Computed values

[r²SCAN] SrPdNpS3 (P21/m): Pd local moment = -0.03 μB, Np local moment = 3.30 μB
[r²SCAN] CsCl-type PuRu (Pm-3m): Pu local moment = 4.66 μB, Ru local moment = -0.89 μB
[r2SCAN+rVV10] AmRbI6 (P-1, #2): Am local moment = 6.09 μB
[r2SCAN+U] Ra2MnUO6 (Fm-3m): Mn local moment = 4.23 μB, U local moment = 0.19 μB